AlMe3 adsorbed on Si0.5Ge0.5(100), with OH on each dimer's Si and H on its Ge, on alternate sides of the row (intact molecule, surface coverage 0.82 nm^-2) was studied in r2SCAN+rVV10 (remark: not checked against measurements; one random arrangement of the alloy; counts from the monomer, though the vapour can be largely dimers; at best metastable, as a reacted form is lower in r2SCAN+rVV10), where its adsorption energy (negative if bound) equals -1.42 eV.

the gas-phase dissociative ionization e⁻ + Me2NNH2 → CH3N(CH2)NH2 + H⁺ + 2 e⁻ (parent molecule: 1,1-dimethylhydrazine) was studied in PBE0-D3(BJ)//ωB97X-D3(BJ), where its thermochemical threshold energy at 0 K equals 17.40 eV.

Within PBE0-D3(BJ)//ωB97X-D3(BJ), the gas-phase dissociative ionization e⁻ + ZnEt(OSiMe3) → ZnEt⁺ + OSiMe3 + 2 e⁻ (remark: not checked against measurements) is found to have a thermochemical threshold energy at 0 K of 11.34 eV.

Within transition-state theory on r2SCAN-D4//PBE0-D3(BJ), the gas-phase reaction W(NMe2)6 → WH(NMe2)5 + MeN=CH2 (remark: not checked against measurements) is found to have a log10 of the high-pressure rate constant in s⁻¹ (200 °C) of -12.4, a log10 of the high-pressure rate constant in s⁻¹ (300 °C) of -7.7 and a log10 of the high-pressure rate constant in s⁻¹ (400 °C) of -4.5.

the reaction Ti(CH3CH(CH3)O)* → Ti* + CH3CH(CH3)O* on Si-terminated C54-TiSi2(111) was studied in rev-vdW-DF2 (remark: this method puts whole depositions too far uphill), where its reaction energy (each species adsorbed separately) equals 0.94 eV.

An F atom (bonded to C; one of 5 alike) of intact adsorbed hexafluorobutadiene on Ir(111), with a quarter layer of O in fcc hollows (2×2) (coverage 0.98 per nm²) was studied in RPBE ΔSCF on r2SCAN+rVV10 geometries (remark: not checked against measurements; at best metastable, as a reacted form is lower; a bond of the surface opens), where its core-level F 1s binding-energy shift (relative to F bonded to C in gaseous C4F6, 1.31 Å from its heavy neighbour, after adding the adsorbate-free surface's work function) equals -3.08 eV.

The reaction SiCl2(g) + H* → SiHCl2* (insertion in a surface bond) at a surface Si atom on H-covered Si(001)-2×1, strained by −1.5% in its plane (2.29 nm² cell) was studied in RPBE//r2SCAN+rVV10 (remark: not checked against measurements), where its adsorption energy before reaction (negative if bound) equals 0.34 eV and its reaction energy (from the separated reactants to the product) equals -1.07 eV.

the gas-phase reaction MgClI → MgCl + I was studied in PBE0-D3(BJ), where its Mg-I distance to the leaving ligand in the reactant equals 2.524 Å, its total Wiberg-Mayer bond order to the leaving ligand equals 0.52, its relaxed force constant of the bond that breaks equals 145 N/m, its Bader charge on the leaving ligand in the reactant equals -0.80 e and its electronic dissociation energy to unrelaxed fragments equals 353 kJ/mol.

Within HSE, Ca1 Pb1 Pd1 in No. 189 (r²SCAN geometry) is found to have a mean Fermi velocity of 6.94 ×10⁵ m/s.

the gas-phase dissociative ionization e⁻ + AlCl2(OSiMe3) → AlCl(OSiMe3)⁺ (rearranged) + Cl + 2 e⁻ was studied in ωB97M-V//ωB97X-D3(BJ) (remark: not checked against measurements), where its thermochemical threshold energy at 0 K equals 11.73 eV.

Within r²SCAN, a Ga atom (bonded to 5 O; 3.51 Å from the defect) at interstitial H (charge -1; as a hydroxyl; nearest metals Ga at 2.3 Å, Ga at 2.4 Å, Zn at 2.4 Å, In at 2.6 Å and Zn at 2.7 Å) in InGaZnO4 (amorphous) (remark: such values missed their lab check; a learned potential made the glass; it may ionize in a larger cell; metals trap two of the electrons, and in HSE06 such forms are almost never as stable as charge +1; includes a lasting rearrangement of the glass) is found to have a quadrupole coupling C_Q of ⁷¹Ga of 14.9 MHz and a field-gradient asymmetry η of 0.83.

Within transition-state theory on optB88-vdW//r2SCAN+rVV10 (no better than guessing on published processes), the initial uptake of MoF6 with no inhibitor on bare Mo(110) vs. methylated amorphous SiO2 standing in for SiOCH, σ(Si-CH3) = 2.8 nm⁻², σ(OH) = 1.4 nm⁻² (partial pressure of the precursor: 10 Pa) (remark: r2SCAN+rVV10 missed its lab check on sticking probabilities; first steps on ideal surfaces, not a film's selectivity; one patch of a glass that a learned potential made; the slab may have a lower form; this approach missed its lab check on selectivity; uptake on Mo(110) may be too high) is found to have a log10 of the uptake rate on Mo(110) over that on SiOCH (250 °C) of 8.1, a log10 of the uptake rate on Mo(110) over that on SiOCH (400 °C) of 7.3 and a log10 of the uptake rate on Mo(110) over that on SiOCH (550 °C) of 6.7.

gaseous GeOBr (name: bromooxogermanium) was studied in CCSD(T)//ωB97X-D3(BJ) (remark: not checked against measurements), where its vertical ionization energy equals 10.13 eV, its adiabatic ionization energy (the cation is rearranged) equals 8.90 eV, its vertical electron affinity equals 3.17 eV, its adiabatic electron affinity equals 3.61 eV and its anion vertical detachment energy equals 3.94 eV.

Platinum substituting for hafnium in ordered Hf0.5Zr0.5O2 in No. 7 (spin magnetic moments of 0 and 1 μB in charge states -2 and -3, respectively, metastable in charge state -2) was studied in r²SCAN (remark: it has rearranged away from the named sites; one charge is never the lowest (negative U); the carrier changes its orbital on the way; such barriers missed their lab check, and real ones can be far lower), where its Marcus capture barrier (electron capture at charge -2) equals 0.02 eV.

Within ωB97M-V//PBE0-D3(BJ), the gas-phase reaction SiMe3(NEtMe) → SiMe3(NHMe) + C2H4 (remark: not checked against measurements) is found to have a reaction enthalpy at 298 K of 75.9 kJ/mol, a Gibbs energy of reaction at 298 K and 1 bar of 25 kJ/mol, a Gibbs energy of reaction at 500 K and 1 bar of -11 kJ/mol and a Gibbs energy of reaction at 700 K and 1 bar of -46 kJ/mol.

Within HSE, interstitial hydrogen next to interstitial hydrogen in disilicon dinitride oxide (Si2N2O) in No. 36 (charge +1, spin 1/2, about C1 symmetry, nucleus: N with 3 Si at 1.72 to 1.73 Å, 2.46 Å from the atom with the most spin) (remark: this charge is never the stable one) is found to have a principal ¹⁴N hyperfine value (smallest in size) of 4.98 MHz, a principal ¹⁴N hyperfine value (middle in size) of 5.01 MHz, a principal ¹⁴N hyperfine value (largest in size) of 13.5 MHz and a core-polarization part of the isotropic ¹⁴N hyperfine coupling of -2.55 MHz.